First-principles data

Cd2GaBiO6 (cadmium gallium bismuth oxide) in R3 / MACE-MPA-0 (machine-learned potential) / shear modulus (Hill average) 50.00 GPa / Young's modulus (Hill average) 133.7 GPa / elastic constant C11 243.7 GPa / elastic constant C12 129.6 GPa / elastic constant C13 91.54 GPa / elastic constant C33 161.6 GPa
ordered Ti0.2Zr0.8 in I4/m / PET-OMat-S (machine-learned potential) / shear modulus (Hill average) 25.13 GPa / Young's modulus (Hill average) 68.60 GPa / elastic constant C11 112.5 GPa / elastic constant C12 68.18 GPa / elastic constant C13 73.70 GPa / elastic constant C33 106.8 GPa
ordered GdInSe2.5S0.5 in Cm / rVV10 / shear modulus (Hill average) 15.20 GPa / Young's modulus (Hill average) 40.11 GPa / largest spin moment on one atom 6.939 μB / Poisson's ratio (Hill average) 0.319
TaV2MoO6 (tantalum vanadium molybdenum oxide) in R3 / PBEsol (remark: doubtful: it relaxed to a cell whose proportions differ from the given one's by over 8%) / shear modulus (Hill average) 60.73 GPa / Young's modulus (Hill average) 166.5 GPa / elastic constant C11 235.4 GPa / elastic constant C12 181.6 GPa / elastic constant C13 196.1 GPa / elastic constant C33 382.4 GPa
Sr2AlVO6 (strontium aluminum vanadium oxide) in Fm-3m / r²SCAN / shear modulus (Hill average) 124.5 GPa / Young's modulus (Hill average) 306.8 GPa / Poisson's ratio (Hill average) 0.232 / longitudinal speed of sound in a polycrystal 8.203 km/s / transverse speed of sound in a polycrystal 4.845 km/s
HfTiSi in I4/mmm / PET-MAD-S 1.6 (machine-learned potential) / shear modulus (Hill average) 61.12 GPa / Young's modulus (Hill average) 156.9 GPa / elastic constant C11 161.2 GPa / elastic constant C12 113.8 GPa / elastic constant C13 77.17 GPa / elastic constant C33 230.0 GPa
InGaAsBi in P-4m2 / PET-OMat-S (machine-learned potential) / shear modulus (Hill average) 19.97 GPa / Young's modulus (Hill average) 51.32 GPa / elastic constant C11 67.56 GPa / elastic constant C12 20.45 GPa / elastic constant C13 31.13 GPa / elastic constant C33 56.87 GPa
LuIn4GaN6 in C2/m / PET-OMAD-S (machine-learned potential) / shear modulus (Hill average) 95.79 GPa / Young's modulus (Hill average) 243.9 GPa / Poisson's ratio (Hill average) 0.273 / longitudinal speed of sound in a polycrystal 5.848 km/s / transverse speed of sound in a polycrystal 3.266 km/s / elastic Debye temperature 471.0 K
Sn6Si5Ge in Cm / MACE-MPA-0 (machine-learned potential) / shear modulus (Hill average) 23.30 GPa / Young's modulus (Hill average) 61.92 GPa / highest zone-centre vibration of the computed cell 375.8 cm⁻¹ / energy of mixing from SnGe and SnSi in the Imm2 structure 7.069 meV/atom / Poisson's ratio (Hill average) 0.329 / Vickers hardness (empirical estimate) 3.518 GPa
Mg-La-Zn-In compound MgLaZnIn in F-43m / MACE-MPA-0 (machine-learned potential) / shear modulus (Hill average) 19.74 GPa / Young's modulus (Hill average) 51.73 GPa / elastic constant C11 73.24 GPa / elastic constant C12 31.64 GPa / elastic constant C44 19.06 GPa / Poisson's ratio (Hill average) 0.311
In3AsSb2 in P3m1 / PET-OMAD-S (machine-learned potential) / shear modulus (Hill average) 21.31 GPa / Young's modulus (Hill average) 55.16 GPa / elastic constant C11 76.73 GPa / elastic constant C12 29.60 GPa / elastic constant C13 26.63 GPa / elastic constant C33 83.55 GPa
Ag2PbGeCl6 in R3 / MACE-MPA-0 (machine-learned potential) / shear modulus (Hill average) 4.38 GPa / Young's modulus (Hill average) 11.84 GPa / elastic constant C11 23.93 GPa / elastic constant C12 15.36 GPa / elastic constant C13 8.64 GPa / elastic constant C33 14.44 GPa